HSE06 (partly with r²SCAN force constants) + T-matrix and Boltzmann transport predicts that C on N's site in wurtzite AlN [P63mc] (charge -1, no free-carrier scattering, averaged over directions) (remark: the same calculation in r2SCAN missed its lab check on dopants that give free carriers; the defect's scattering is probably a little low; the change in the bonds probably reaches beyond the atoms calculated) has a threshold defect concentration (10% decrease in lattice thermal conductivity κ_lat, 300 K) of 7.9e+19 per cm³.
HSE06 (partly with r²SCAN force constants) + T-matrix and Boltzmann transport gives the Fe interstitial in bixbyite In₂O₃ [Ia-3] (charge state +2, 4 unpaired electrons, free-carrier scattering neglected) (remark: the same calculation in r2SCAN missed its lab check on dopants that give free carriers; the defect's scattering is probably a little low; leaves out scattering by the defect's spin or reorientation; may not be converged in the phonon mesh; rough, as an atom is too loosely held to be harmonic; rough, as it relaxed to another structure than r2SCAN's; that move may be an artifact of one k-point) a threshold defect concentration (10% decrease in lattice thermal conductivity κ_lat, 300 K) of 6.1e+18 per cm³ and a threshold defect concentration (50% decrease in lattice thermal conductivity κ_lat, 300 K) of 1.4e+20 per cm³.
HSE06 (partly with r²SCAN force constants) + T-matrix and Boltzmann transport predicts that C-site Hf in 4H-SiC (4H, C(h) site, q = +2, Hf off-site in an interstitial-vacancy-like geometry, no phonon-carrier scattering, isotropic average) (remark: the same calculation in r2SCAN missed its lab check on dopants that give free carriers; the defect's scattering is probably a little low; from a small supercell, whose images affect the defect strongly) has a threshold defect concentration (10% decrease in lattice thermal conductivity κ_lat, 300 K) of 6.4e+17 per cm³ and a threshold defect concentration (50% decrease in lattice thermal conductivity κ_lat, 300 K) of 1.3e+19 per cm³.
r²SCAN + T-matrix and Boltzmann transport predicts that the F interstitial in BN [F-43m] (q = +1, no scattering by free electrons or holes) (remark: this method missed its lab check on dopants that give free carriers; the defect's scattering is probably a little low) has a threshold defect concentration (10% decrease in lattice thermal conductivity κ_lat, 300 K) of 9.1e+18 per cm³ and a threshold defect concentration (50% decrease in lattice thermal conductivity κ_lat, 300 K) of 1.3e+20 per cm³.
r²SCAN + T-matrix and Boltzmann transport predicts that Ru on Ga's site in zinc-blende GaAs [F-43m] (charge +1, no free-carrier scattering) (remark: this method missed its lab check on dopants that give free carriers; the defect's scattering is probably a little low) has a threshold defect concentration (10% decrease in lattice thermal conductivity κ_lat, 300 K) of 5.5e+19 per cm³ and a threshold defect concentration (50% decrease in lattice thermal conductivity κ_lat, 300 K) of 8.9e+20 per cm³.
PBEsol (partly with r²SCAN force constants) + T-matrix and Boltzmann transport predicts that As-site S in AlAs (q = +1, no scattering by free electrons or holes) (remark: the same calculation in r2SCAN missed its lab check on dopants that give free carriers; the defect's scattering is probably a little low) has a threshold defect concentration (10% decrease in lattice thermal conductivity κ_lat, 300 K) of 1.9e+19 per cm³ and a threshold defect concentration (50% decrease in lattice thermal conductivity κ_lat, 300 K) of 3.3e+20 per cm³.
PBEsol (partly with r²SCAN force constants) + T-matrix and Boltzmann transport gives N-site S in GaN (q = +1, w/o free-carrier scattering, directional avg.) (remark: the same calculation in r2SCAN missed its lab check on dopants that give free carriers; the defect's scattering is probably a little low) a threshold defect concentration (10% decrease in lattice thermal conductivity κ_lat, 300 K) of 1.6e+19 per cm³ and a threshold defect concentration (50% decrease in lattice thermal conductivity κ_lat, 300 K) of 2.8e+20 per cm³.
PBEsol (partly with r²SCAN force constants) + T-matrix and Boltzmann transport gives a vacant O lattice site in alpha-Al₂O₃ (neutral defect, directionally averaged) (remark: the same calculation in r2SCAN missed its lab check; a lower structure may have been missed; this charge state may not be the stable one) a threshold defect concentration (10% decrease in lattice thermal conductivity κ_lat, 300 K) of 9.6e+19 per cm³.
HSE06 (partly with r²SCAN force constants) + T-matrix and Boltzmann transport gives a vacant O lattice site in GaInZnO₄ [R3m] (uncharged defect, oxygen position with 1 Ga and 3 Zn in the first shell, ordered lattice, mean over crystal directions) (remark: the same calculation in r2SCAN missed its lab check; the real, disordered material conducts heat much less well; a lower structure may have been missed; this charge state may not be the stable one) a threshold defect concentration (10% decrease in lattice thermal conductivity κ_lat, 300 K) of 3.1e+19 per cm³ and a threshold defect concentration (50% decrease in lattice thermal conductivity κ_lat, 300 K) of 6.6e+20 per cm³.
HSE06 (partly with r²SCAN force constants) + T-matrix and Boltzmann transport gives O-site C in α-Ga₂O₃ [R-3c] (q = +4, C relaxed off-site to a vacancy–interstitial-like geometry, no electron–phonon scattering, isotropic average) (remark: the same calculation in r2SCAN missed its lab check on dopants that give free carriers; the defect's scattering is probably a little low) a threshold defect concentration (10% decrease in lattice thermal conductivity κ_lat, 300 K) of 1.2e+19 per cm³ and a threshold defect concentration (50% decrease in lattice thermal conductivity κ_lat, 300 K) of 2e+20 per cm³.
r²SCAN + T-matrix and Boltzmann transport predicts that In-site Si in InAs (q = +1, no scattering by free electrons or holes) (remark: this method missed its lab check on dopants that give free carriers; the defect's scattering is probably a little low; the host's gap nearly or wholly closes in this functional) has a threshold defect concentration (10% decrease in lattice thermal conductivity κ_lat, 300 K) of 2.1e+19 per cm³ and a threshold defect concentration (50% decrease in lattice thermal conductivity κ_lat, 300 K) of 3.4e+20 per cm³.
r²SCAN + T-matrix and Boltzmann transport gives the Ni interstitial in diamond (C) (neutral charge state) (remark: this method missed its lab check) a threshold defect concentration (10% decrease in lattice thermal conductivity κ_lat, 300 K) of 7.1e+17 per cm³ and a threshold defect concentration (50% decrease in lattice thermal conductivity κ_lat, 300 K) of 1.2e+19 per cm³.
PBEsol (partly with r²SCAN force constants) + T-matrix and Boltzmann transport predicts that Mg-site B in MgO (neutral, off-center B, 1 unpaired electron) (remark: the same calculation in r2SCAN missed its lab check; leaves out scattering by the defect's spin or reorientation) has a threshold defect concentration (10% decrease in lattice thermal conductivity κ_lat, 300 K) of 2.5e+19 per cm³ and a threshold defect concentration (50% decrease in lattice thermal conductivity κ_lat, 300 K) of 4.1e+20 per cm³.
PBEsol (partly with r²SCAN force constants) + T-matrix and Boltzmann transport gives P-site As in zinc-blende BP [F-43m] (neutral charge state) (remark: the same calculation in r2SCAN missed its lab check) a threshold defect concentration (10% decrease in lattice thermal conductivity κ_lat, 300 K) of 2.5e+18 per cm³ and a threshold defect concentration (50% decrease in lattice thermal conductivity κ_lat, 300 K) of 5.6e+19 per cm³.
PBEsol (partly with r²SCAN force constants) + T-matrix and Boltzmann transport predicts that O-site H in wurtzite BeO (q = +1, w/o free-carrier scattering, directional avg.) (remark: the same calculation in r2SCAN missed its lab check on dopants that give free carriers; the defect's scattering is probably a little low) has a threshold defect concentration (10% decrease in lattice thermal conductivity κ_lat, 300 K) of 1.1e+19 per cm³ and a threshold defect concentration (50% decrease in lattice thermal conductivity κ_lat, 300 K) of 1.3e+20 per cm³.